First-principles data

* Ag2InAlO4 in #164: r2SCANh calculated least direct gap 2.85 eV, density 6.87 g/cm³, energy above competing phases 98 meV/atom